[PET-OMat-S (machine-learned potential)] monoclinic Ag2ZnSiSe2Te2 [C2]: volume = 27.8 Å³ per atom
[optPBE-vdW] cubic Ti6NiAl [Pm-3], under biaxial strain of +1% in the (001) plane: volume = 16.1 Å³ per atom
[HSE] Ti2Sn [P63/mmc], +1.2% shear strain between [1-100] and [0001]: energy relative to the unstrained cell = 0.508 meV/atom, shear stress = 0.755 GPa
[LDA] triclinic C8H8N18O8 [P-1], under biaxial strain of -1% in the (001) plane: theoretical smallest direct gap = 1.661 eV
[SevenNet-l3i5 (machine-learned potential)] orthorhombic Pb2P2O5 [Immm]: lowest optical phonon at the zone centre (negative if imaginary) = -442.5 cm⁻¹
[PET-OMat-S (machine-learned potential)] HgIn4Sb4Se [R3m]: energy of formation = -0.14 eV per atom
[PET-MAD-S 1.6 (machine-learned potential)] LuBiO4 [P21/c], +1% uniaxial strain along [001], other dimensions held: energy relative to the unstrained cell = 0.863 meV/atom, uniaxial stress, positive in tension = 2.053 GPa
[PBEsol+D3] monoclinic Sn2H2Cl4 [P21/c] (remark: doubtful: it relaxed to a cell whose proportions differ from the given one's by over 8%): volume = 22.7 Å³ per atom
[rev-vdW-DF2] Ir7Ga [Fm-3m]: volume = 14.3 Å³ per atom
[PBEsol+DMFT] NbFeIrNi [Pmmm], -4.5% biaxial strain in the (001) plane, other dimensions held: largest lasting moment of a d shell in the paramagnet = 0.601 μB, largest instantaneous moment of a d shell = 1.818 μB, mass enhancement of the quasiparticles = 1.647
[BEEF-vdW] Ni2P [I4/mcm]: energy of formation = -0.26 eV per atom [measured: Ni2P (P-62m): formation enthalpy = -44 kcal/mol, or -0.636 eV/atom (298 K)]
[revTPSS] tetragonal CeTi2B2 [I4/mmm]: density of states within about 0.2 eV of the Fermi level = 1.248 states/eV per atom
[MACE-MPA-0+D3(BJ) (machine-learned potential)] C28H32CdO9 [C2]: energy of formation = -0.45 eV per atom
[HSE] rhombohedral ordered Ga0.75Al0.25As0.25Sb0.75 [R3m], in the Ga3AlPSb3 lattice: theoretical band gap = 0.15 eV
[HSE06+D3(BJ)] triclinic C10H10AuN2S8 [P-1] (remark: doubtful: it includes the strain energy of another functional's geometry): energy of formation = 0.00 eV per atom
[MACE-MPA-0+D3(BJ) (machine-learned potential)] tetragonal Cs3Au2I [P4/mmm]: volume = 40.5 Å³ per atom
[r2SCAN+SOC] orthorhombic ordered Sr2Au3Al0.5Ga0.5 [Fmm2] (remark: doubtful: it includes the strain energy of another functional's geometry): energy of formation = -0.75 eV per atom
[HSE] monoclinic Ba2Mg2Sb3 [C2/m], +0.5% uniaxial deformation along [001]: theoretical band gap = 0.75 eV
[r²SCAN] trigonal Mg2LaAs2 [P-3m1], under biaxial strain of +3% in the (0001) plane: volume = 24.9 Å³ per atom
[r²SCAN] tetragonal Ti3HfCN3 [P4/mmm], +4.5% uniaxial deformation along [110]: lattice constant a = 4.412 Å, lattice constant c = 4.334 Å, density = 7.414 g/cm³, mean distance to the nearest neighbour = 2.167 Å, shortest distance from Hf to its first shell of neighbours = 2.167 Å, longest distance from Hf to its first shell of neighbours = 2.206 Å
[r²SCAN] AlB2-type tantalum diboride [P6/mmm], -1% uniaxial deformation along [0001]: mean transverse strain = 0.282 %
[MACE-MPA-0 (machine-learned potential)] tetragonal BaLuCuCoO5 [P4mm] (remark: without LO-TO splitting): top optical phonon = 570 cm⁻¹
[PET-OMat-S (machine-learned potential)] cubic Sr2TiRuO6 [Fm-3m]: bulk modulus = 174 GPa
[PET-MAD-S 1.6+D3(BJ) (machine-learned potential)] trigonal Sn3S5Te [P31m]: shear modulus (Hill average) = 18.10 GPa, Young's modulus (Hill average) = 45.72 GPa, elastic constant C11 = 111.3 GPa, elastic constant C12 = 39.62 GPa, elastic constant C13 = 11.31 GPa, elastic constant C33 = 25.40 GPa